Relaxed structures from a DFT study of cleavage through a sheet of Ru on Ir sites in the (111) plane of Ir (Fm-3m); 3.91 Ru per nm² or 1 per 4 primitive cells of the plane, neutral cell, cut between atomic planes 2.22 Å apart

They can include metastable forms, forms that only their symmetry keeps from distorting, and reference structures, such as a clean host or a free molecule. Many lattices were held, and may come from another functional. Learned potentials proposed many of the starting structures, and made any amorphous part.

A slab (27 Ir and 1 Ru atoms), relaxed in r2SCAN with the first 4 atoms held:
28
Lattice="5.4355 0 0 2.7177 4.7073 0 0 0 25.8" pbc="T T F"
Ir 1.359 0.784 12.907
Ir 4.077 0.784 12.907
Ir 2.718 3.138 12.907
Ir 5.436 3.138 12.907
Ir 1.359 0.784 6.303
Ir 4.077 0.785 6.304
Ir 2.719 3.137 6.304
Ir 5.435 3.137 6.304
Ir 2.718 1.569 8.464
Ir 5.436 1.569 8.464
Ir 4.077 3.922 8.464
Ir 6.795 3.922 8.462
Ir 1.359 2.353 10.675
Ir 4.077 2.353 10.681
Ir 2.718 4.707 10.675
Ir 5.436 4.707 10.675
Ir 2.719 1.569 15.14
Ir 5.435 1.569 15.14
Ir 4.077 3.922 15.14
Ir 6.795 3.922 15.115
Ir 0.005 0.002 17.357
Ir 2.714 0.002 17.357
Ir 1.359 2.348 17.357
Ir 4.077 2.353 17.358
Ru 1.359 0.784 19.487
Ir 4.077 0.784 19.504
Ir 2.718 3.138 19.504
Ir 5.436 3.138 19.504

A slab (27 Ir and 1 Ru atoms, net moment 1.1 μB), relaxed in r2SCAN with the first 4 atoms held:
28
Lattice="5.4355 0 0 2.7177 4.7073 0 0 0 25.8" pbc="T T F"
Ir 1.359 0.784 12.907
Ir 4.077 0.784 12.907
Ir 2.718 3.138 12.907
Ir 5.436 3.138 12.907
Ir 1.359 0.784 6.306
Ir 4.077 0.785 6.306
Ir 2.719 3.137 6.306
Ir 5.435 3.137 6.306
Ir 2.718 1.569 8.465
Ir 5.436 1.569 8.465
Ir 4.077 3.922 8.465
Ir 6.795 3.922 8.464
Ir 1.359 2.353 10.677
Ir 4.077 2.353 10.681
Ir 2.718 4.707 10.677
Ir 5.436 4.707 10.677
Ir 2.719 1.569 15.139
Ir 5.436 1.569 15.139
Ir 4.077 3.922 15.139
Ir 6.795 3.922 15.116
Ir 0.004 0.001 17.356
Ir 2.715 0.001 17.356
Ir 1.359 2.349 17.356
Ir 4.077 2.353 17.357
Ru 1.359 0.784 19.491
Ir 4.077 0.788 19.505
Ir 2.721 3.136 19.505
Ir 5.433 3.136 19.505

A periodic cell of the crystal with a sheet of the guest (Ir27Ru), relaxed in r2SCAN:
{"group": "R-3m", "cell": {"a": 5.435, "c": 46.658}, "sites": [["Ir", "6c", 0, 0, 0.1428], ["Ir", "6c", 0, 0, 0.2859], ["Ir", "6c", 0, 0, 0.4287], ["Ir", "9e", 0, 0.5, 0], ["Ir", "18h", 0.0001, 0.5, 0.8572], ["Ir", "18h", 0.0001, 0.5, 0.5716], ["Ir", "18h", 0.0009, 0.5004, 0.714], ["Ru", "3a", 0, 0, 0]]}
